First-principles data

1. β-Si₃N₄(0001) functionalized with 6.0 NH₂ and 6.0 NH per square nanometer, reaction Ga-N-H* + Ti(NMe2)4 → Ga-N-Ti(NMe2)3* + HNMe2 (next cycle's ligand exchange; following N-H* + GaMe3 → N-GaMe2* + CH4 and then N-GaMe2* + NH3 → N-GaMe(NH2)* + CH4 and then N-GaMe(NH2)* + NH3 → N-Ga(NH2)2* + CH4; the grafted Ga is bonded to one N and one NH2 of the surface), slab area 1.50 nm² per cell: r2SCAN+rVV10 new Ti-N bond length in the product 2.47 Å